DFT results

Compound & Space group & System & Method & a [angstrom] & c-axis length [angstrom] & avg. dopant–NN distance (12 neighbors) [angstrom] & Lattice volume change on a per-atom basis [%] \\
\hline
Al₂FeB₆ & R-3m, rhombohedral & point defect Ge_Al, 12.5% Ge substitution & DFT (PBE) & 5.179 & 9.698 & 2.417 & 1.701 \\